Computed values

tetragonal SrIrPdGe₂ (#119)
functional: r²SCAN
states at Fermi level with spin-orbit coupling: 0.58 per eV per atom

SrPt2Zn3 (P6/mmm)
functional: r²SCAN
states at Fermi level with spin-orbit coupling: 0.33 per eV per atom

tetragonal YPt₂In₇ (#139)
functional: r²SCAN
states at Fermi level with spin-orbit coupling: 0.30 per eV per atom

orthorhombic WNiPt (#44)
functional: r²SCAN
states at Fermi level with spin-orbit coupling: 0.53 per eV per atom
cohesive energy with spin-orbit coupling: 5.97 eV/atom